{"compound": "AuRhMg₂ (110) surface", "space_group": "Fm3̄m", "system": "6.7 Å film", "method": "HSE06 hybrid DFT", "work function [eV]": 4.23}